Computed values

* Ra$_{3}$Te$_{2}$O$_{9}$ (P6$_{3}$/mmc): r2SCAN meta-GGA calculated band gap E$_{g}$ 3.25 eV
* Sb$_{2}$OF$_{8}$ (P2/c), (001) surface plane: r2SCAN+rVV10 IP 10.34 eV
* YIr$_{3}$Ga$_{2}$ (P6/mmm): r2SCAN meta-GGA formation energy per atom -0.71 eV atom⁻¹
* Sr$_{3}$CaTi$_{4}$O$_{12}$ (P4/mmm): r2SCAN, harmonic lowest zone-centre optical mode frequency calculated with r2SCAN (negative if imaginary) -117 cm-1, highest q = 0 phonon frequency from the analytic part of the r2SCAN dynamical matrix 830 cm-1, softest cell-doubling zone-boundary phonon in r2SCAN (imaginary frequencies given as negative) -143 cm-1, phonon ω$_{min}$ (r2SCAN, negative if imaginary, else 0) -143 cm-1, r²SCAN maximum phonon frequency ω$_{max}$ 866 cm-1
* HoGa$_{2}$ (P6/mmm), (10$\bar{1}$1) surface plane: r2SCAN meta-GGA surface energy 1.14 J/m^2
* PrTeI (Pmmn), interstitial P: the study of a defect (r2SCAN+rVV10, against HSE06's band edges) formation energy of the defect with the Fermi level at mid-gap, under growth conditions that favour it 2.14 eV, energy to form the interstitial from its elemental reservoir at a mid-gap Fermi level 2.05 eV
* Rh$_{6}$CuIn$_{3}$Ga$_{2}$ (Cmmm): r2SCAN meta-GGA net magnetic moment μ 0.00 μB/atom
* MnCoGe4 (I4/m), dilute Sb solute: r2SCAN meta-GGA E$_{sol}$(Sb) 0.56 eV, solution energy of Sb referenced to its chemical potential at saturation 0.67 eV, volume change per Sb solute atom 8.5 Å^3
* Ti$_{7}$Sn$_{4}$ (R$\bar{3}$m): r2SCAN+rVV10 G 48 GPa, Young modulus 125 GPa
* Pd7B3 (P63mc), interstitial Se: r2SCAN meta-GGA (remark: with one B atom pushed out of its site, with the framework broken) single-atom selenium binding energy in the host -1.83 eV
* YCoSn (Pnma), (101) surface plane: r2SCAN meta-GGA (remark: on (101), O next to Y, H to Co and Y) dissociative chemisorption energy of H$_{2}$O with fragments on neighbouring sites at the r²SCAN level -2.40 eV
* Nb$_{2}$AlB$_{6}$ (P6/mmm), (10$\bar{1}$3) surface plane: RPBE ΔE_CO* (RPBE) -0.90 eV
* FeCo$_{6}$Ge (P$\bar{6}$m2), (0001) surface plane, slab: large: RPBE E$_{ad}$ of S using RPBE -1.79 eV
* Zr3Nb2Ga3 (P63/mcm): r2SCAN meta-GGA density 7.35 g/cm³, atomization energy per atom 5.38 eV atom⁻¹, density of states at the Fermi level 0.454 per eV per atom
* La2MgSnO6 (P21/c): r2SCAN meta-GGA density 6.62 g/cm³, energy above the lowest-energy combination of other phases -12 meV/atom, atomization energy per atom 6.05 eV atom⁻¹
* tetragonal DyNbO$_{4}$: a search for surface states (r2SCAN) (remark: 4f levels left out) calculated intrusion of empty surface bands into the bulk gap 0.01 eV, calculated extent of occupied surface states into the band gap 0.18 eV, calculated part of the energy gap E$_{g}$ taken up by surface states 0.18 eV
* Ba4VN4 (P-1): r2SCAN meta-GGA mean atomic volume 22.8 Å3/atom
* Ni$_{2}$Sn (P6$_{3}$/mmc): r2SCAN meta-GGA net magnetic moment μ 0.00 μB/atom
* Ca$_{5}$Rh$_{14}$B$_{10}$ (Fmmm), (115) surface plane: the study of adsorption in HSE06 (starting from r2SCAN's structures) HSE06 adsorption energy of CO -1.979 eV
* CaGa$_{2}$P$_{2}$ (P6$_{3}$/mmc): r2SCAN meta-GGA high-frequency dielectric constant ε$_{∞}$ (r2SCAN) 10.42
* CuAlO(AsO$_{4}$) (P2$_{1}$/c), (10$\bar{2}$) surface plane: r2SCAN meta-GGA surface energy 0.78 J/m^2
* Sr$_{16}$Y$_{7}$Bi$_{8}$RhO$_{48}$ (P$\bar{1}$): r2SCANh calculated band gap E$_{g}$ 2.06 eV
* Zr$_{6}$ZnGa (Pm$\bar{3}$), (312) surface plane: r2SCAN meta-GGA WF 3.48 eV
* K$_{2}$PbO$_{2}$ (P$\bar{1}$): r2SCAN+rVV10 density 4.84 g/cm³, energy above the lowest-energy combination of other phases -8 meV/atom, atomization energy per atom 3.57 eV atom⁻¹